formula; system; method; remark; projectile–C distance of closest approach [Å]; projectile–H distance of closest approach [Å]; projectile–O distance of closest approach [Å]; projectile–Si distance of closest approach [Å]
amorphous SiO2 with 4.1 Si-CH3 per nm²; one impact of a neutral 50 eV Ar atom, incident along the normal, on a line that passes 0.98 Å from H 1.2 Å above the top and 1.54 Å from H 1.4 Å above the top, slab at 0 K; r2SCAN molecular dynamics; "one trajectory, not a mean; a learned potential made the glass"; 1.92; 1.65; 1.89; 1.82